Formula, Symmetry, Method, Volume [Å³/atom]
Ga2NP, P3m1, GGA-PBE, 16.1
CdGeTe2, "I4/mcm, #140", rev-vdW-DF2, 28.0
CdRuPSb, "R3m, #160", GGA-PBE, 23.5
Pt3Zn3GaSn, "Amm2, #38", PET-OMAD-S (machine-learned potential), 15.3